Computed values

* Al substituting for Ni at the Σ7 (321)[-111] symmetric tilt grain boundary in CsCl-type NiAl, most stable site, one antisite atom per 0.92 nm²: r2SCAN meta-GGA smallest Al-Ni interatomic spacing involving the antisite atom 2.46 Å, minimum Al-Al interatomic distance measured from the antisite atom 2.51 Å, volume of the Voronoi polyhedron around the Al antisite atom 14.2 Å^3